First-principles data

According to DFT (PBEsol), PbSnS2 [#166] has a formation energy of -0.5 eV/atom.